| crystal | symmetry | system | functional | remark | result |
|---|---|---|---|---|---|
| C on Si's site near the interface of SiO2 on 4H-SiC(1-100) | - | 1.1 Å into the 4H-SiC from interface 1, at a site bonded to 3 C + 1 O, Fermi level at the VBM of 4H-SiC, against graphite and Si | DFT-HSE06 | one site in one model; includes a wider rearrangement of the stack; its rebonding leaves an atom further out short of a bond; not checked against measurements | formation energy (charge +2) 4.72 eV |
| bare Ru(0001) | - | reaction Ta(NMe2)5 → Ta(NMe2)4* + NMe2* (Ta(NMe2)5 = pentakis(dimethylamido)tantalum) at a full inhibitor layer of acetylacetone (enol) (bound by Hacac → C5H7O2* + ½ H2; 2.5 per nm²), less one molecule per cell,, 1.57 nm² cell | optB88-vdW//r2SCAN+rVV10 | not checked against measurements; a product has no bond to the surface, and might desorb | reaction energy (from the separated reactants to the adsorbed products) -0.13 eV |
| amorphous In-Zn oxide (In:Zn = 1:3) | - | O atom (bonded to 1 In and 4 Zn; 2.82 Å from the defect) at an O vacancy holding one H (charge -1; as H on metal; the missing O was bonded to 2 In and 2 Zn; nearest metals Zn at 1.8 Å, In at 2.0 Å, In at 2.3 Å, Zn at 2.4 Å and Zn at 3.3 Å) | DFT-r2SCAN | not checked against measurements; a learned potential made the glass; it may ionize in a larger cell; metals trap two of the electrons, and in HSE06 such forms are almost never as stable as charge +1; without the cell's charged background, about 0.2 eV higher per unit of positive charge; with the core hole its sign may differ | initial-state O 1s binding-energy shift (relative to its element's mean in the defect-free film) 0.07 eV; initial-state O 1s binding-energy shift (relative to the same atom without the defect) -0.02 eV |
| GaN (gallium(III) nitride) | - | Si incorporated on the N sublattice, charge -1, atom: N with 4 Ga at 1.91 to 1.97 Å, 3.3 Å from the defect | DFT-r2SCAN | - | Bader charge of N (ground state) -1.61 e; change in the Bader charge of N (from the perfect crystal) 0.00 e |
| rutile TiO2 | - | (110) film strained 25% of the way to the lattice of RhO2, space group Cmmm, the ideal rutile cell's axes a ≤ b | DFT (LDA) | the same calculation in r2SCAN+rVV10 missed its lab check; r2SCAN+rVV10 missed a lab check of how strain shifts anatase's soft mode; undoped rutile TiO2 comes out much too soft | soft-mode frequency along a 111 cm-1; soft-mode frequency along b 111 cm-1; soft-mode frequency along c 77 cm-1; soft-mode share of the ionic permittivity along a 0.57; soft-mode share of the ionic permittivity along b 0.57; soft-mode share of the ionic permittivity along c 0.24 |
| surface reaction TiNBr₃(ads) → TiBr₃(ads) + N(ads) on TiN(100) with mixed N/Ti termination | - | - | RPBE//rev-vdW-DF2 | the saddle has no imaginary mode on a rigid slab | activation barrier from the adsorbed reactant 2.58 eV |
| a free-standing (010) film of 4 cation layers cut from polar orthorhombic (Pca21) ZrO2 | - | polar axis c, in-plane lattice relaxed, with areas as cut, bare | r2SCAN+rVV10 | not checked against measurements | polar displacement in the film's middle as a share of the bulk's (along the bulk's direction) 112 %; polar displacement of the cations relative to the anions in the film's middle (in-plane magnitude) 0.324 Å; polar displacement of the cations relative to the anions in the film's middle (out-of-plane magnitude) 0.000 Å |
| clean NiAl(110) surface | - | C atom (bonded to 3 H and C) of intact adsorbed EtCOOH, adsorbate coverage of 1.08 per nm² | RPBE ΔSCF on r2SCAN+rVV10 geometries | not checked against measurements; the hole is probably overscreened in this small cell; a charge-transfer final state, so the main line may lie higher | core-level C 1s binding-energy shift (relative to C bonded to 3 H and C in gaseous EtCOOH, after adding the adsorbate-free surface's work function) -0.19 eV |
| otherwise H-terminated Si(001)-2×1 | - | band of the rock of GeH3 bonded to Si (mixed with the rock of GeH3 bonded to Ge; motion of the slab's own bonds; 2 modes per cell) at the reacting site after the step Ge2H6(g) → GeH3* + GeH3* (at neighbouring atoms of two dimers in one row (bare Si and bare Ge)), cell area 2.4 nm² | DFT-PBEsol | not checked against measurements; the product may have lower forms | infrared intensity (per cell, field normal to the surface) 0.7 km/mol |
| Ge (germanium) | Fd3̄m | ordered substitutional alloy with Ti occupying 1/16 of the Ge sites, Ge₁₅Ti (F4̄3m), uncharged cell, stretched in the [111] direction with all other strains free to relax | DFT-PBEsol | - | true tensile stress (at 15% tensile strain) 11.0 GPa; true tensile stress (at 17.5% tensile strain) 11.6 GPa; true tensile stress (at 18.8% tensile strain) 11.7 GPa; true tensile stress (at 20% tensile strain) 11.6 GPa; true tensile stress (at 21.2% tensile strain) 11.4 GPa; true tensile stress (at 22.5% tensile strain) 11.2 GPa |
| Ru interstitial in a-SiBCN with 8% H | - | ensemble mean over amorphous models, lowest-energy site in each | HSE06 on r2SCAN geometries | not checked against measurements; the glass is a bond-switching model; the guest binds to a flaw of the glass in some cells; charge or spin leaves the guest in some cells | transition level above valence band (+3/+2) 0.33 eV; transition level above valence band (+2/+1) 0.91 eV; transition level above valence band (+1/0) 1.19 eV |
| gas-phase reaction Al(C2H5)2(CH3O) → AlH(C2H5)(CH3O) + C2H4 | - | - | CCSD(T)//PBE0-D3(BJ) | the same calculation in ωB97M-V missed its lab check on main-group barriers | activation enthalpy at 298 K (one step) 153.1 kJ/mol |
| 5-atom Ta cluster on α-SiO₂(101) (cristobalite) with a surface F density of 4.9 nm⁻² | - | lowest-lying isomer found, unreacted with the support | DFT-PBEsol | the same calculation in r2SCAN+rVV10 missed its lab check; rests on an intact structure that is metastable against reacting with the surface | binding energy per atom against isolated adatoms (positive if bound) 5.51 eV; energy to detach one atom as an isolated adatom 7.02 eV; energy per atom relative to the bulk metal 3.32 eV; binding energy per atom against free atoms (positive if bound) 5.61 eV; energy to split into adsorbed clusters of 3 and 2 atoms 7.19 eV |
| polar orthorhombic (Pca21) HfO2 with Sc on 6.25% of the cation sites and Nb on 6.25% of the cation sites | - | stress-free, one quasi-random Hf28Sc2Nb2O64 cell, single domain, axis 1 the long one and 3 along the polarization as counted from fluorite | DFT-PBEsol | not checked against measurements | elastic constant C44 88 GPa; elastic constant C55 89 GPa; elastic constant C66 130 GPa |
| amorphous InGaZnO4 | - | O atom (bonded to 1 In, 1 Ga and 2 Zn at 1.85 to 2.44 Å), defect-free, quenched sample 3 | LAK on r2SCAN geometries | such values missed their lab check; a learned potential made the glass | quadrupole coupling C_Q of ¹⁷O 3.27 MHz |
| gas-phase reaction Hf(CH3)2Cp2 + Si(OH)2(OSiH3)2 → Hf(OSi(OH)(OSiH3)2)(CH3)2Cp + CpH | - | second reactant: a molecular model of a geminal silanol; surface modeled: silica | transition-state theory with Eckart tunneling on ωB97M-V//ωB97X-D3(BJ) | not checked against measurements; part of the path wasn't followed, so the barrier may be higher | log10 of the rate constant in cm³ molecule⁻¹ s⁻¹ (100 °C, high-pressure limit) -24.9; log10 of the rate constant in cm³ molecule⁻¹ s⁻¹ (200 °C, high-pressure limit) -23.4; log10 of the rate constant in cm³ molecule⁻¹ s⁻¹ (300 °C, high-pressure limit) -22.4; log10 of the rate constant in cm³ molecule⁻¹ s⁻¹ (400 °C, high-pressure limit) -21.6 |
| clean (111) facet of Cu | - | reaction HfCp(NMe2)3 → Hf(C5H5)(NMe2)2* + NMe2* (HfCp(NMe2)3 = (cyclopentadienyl)tris(dimethylamido)hafnium) at a full inhibitor layer of ethanol (bound by EtOH → C2H5O* + ½ H2; 4.7 per nm²), less one molecule per cell,, 10 Pa gas pressure, 1.48 nm² cell | transition-state theory on rev-vdW-DF2//r2SCAN+rVV10 | not checked against measurements; an unconfirmed saddle; includes a rearrangement of the surface; the inhibitors move aside, over an unknown barrier; with estimated vibrations | log10 of the rate constant of the reaction from the adsorbed state in s⁻¹ (250 °C) 5.7 |
| amorphous InGaZnO_x (In/Ga/Zn molar ratio 5/1/6) | - | Zn atom (bonded to 5 O; 2.70 Å from the defect) at interstitial H (charge -1; as a hydroxyl; nearest metals In at 2.5 Å, In at 2.6 Å, Zn at 2.6 Å, Zn at 2.7 Å and In at 2.9 Å) | DFT-r2SCAN | such values missed their lab check; a learned potential made the glass; it may ionize in a larger cell; metals trap two of the electrons, and in HSE06 such forms are almost never as stable as charge +1; includes a lasting rearrangement of the glass | quadrupole coupling C_Q of ⁶⁷Zn -14.0 MHz; field-gradient asymmetry η 0.80 |
| cyclo[C(CH₂CH₃)(SiCl₃)CHCHCHCH]* → cyclo[C(CH₂CH₃)(SiCl₂)CHCHCHCH]* + Cl* on Si-terminated IrSi(011) (b < a < c) | - | - | rev-vdW-DF2 | not checked against measurements | reaction energy (each species adsorbed separately) -1.76 eV |
| the aqueous cleavage of the Ga-Sb bond of GaCl2(H2O)-SbH2 (a cluster model of GaSb) by HCl | - | 3 further explicit waters, etchant at 1 mol/L, its parts already together, an alternative to the lowest path found, direct path with no adduct | LC-ωPBE-D3(BJ)/SMD//B3LYP-D4 | this method missed its lab check; the metal has fewer neighbors than in many solids, so may react far more easily than its film; the metal may hold too few waters; ωB97M-V's barriers on metals are below measured ones | Gibbs energy barrier at 25 °C (largest rise from the reactants or any minimum reached first) 59.4 kJ/mol |
| chlorine-covered silicon (001)-2×1 surface with a single subsurface germanium atom immediately under the reacting site | - | reaction SiH4(g) + Cl* → H* + SiH3Cl(g) (exchange with a surface group; the two bonds swap partners) at a surface Si atom, 2.36 nm² surface cell | RPBE//r2SCAN+rVV10 | not checked against measurements; includes a rearrangement after desorption | desorption energy of the gaseous product -1.03 eV |
| TS for H penetration into the Co/Si-terminated CoSi₂(110) surface | - | H areal density 1.2 nm⁻², path endpoints: lowest-energy sites on the surface and up to 2.15 Å below it | rev-vdW-DF2 | - | vibrational frequency of H in the fixed host (lower of two modes across the path) 948 cm⁻¹; vibrational frequency of H in the fixed host (higher of two modes across the path) 1309 cm⁻¹ |
| reaction Mo((CH3)3CN)2(N(CH3)2)(NH)* → Mo((CH3)3CN)2(HN(CH3)2)N* on Mo/N-terminated β-Mo2N(001) | - | - | r2SCAN+rVV10//rev-vdW-DF2 | the same calculation in rev-vdW-DF2 missed its lab check; the program warned about an electronic state; a much lower path may exist | activation barrier from the adsorbed reactant 2.18 eV |
| amorphous SiBCN with 8% H (modelled as Si28B24N54C8H10) | - | one Ne atom | rev-vdW-DF2 on r2SCAN+rVV10 geometries | not checked against measurements; the glass is a bond-switching model; in some cells the top is approximate, as no saddle converged | barrier to permeation (highest point of the easiest path through the glass, relative to the free gas, median over 5 cells) 0.54 eV; barrier to diffusion (highest point of the easiest path through the glass, relative to the lowest site, median over 5 cells) 0.66 eV |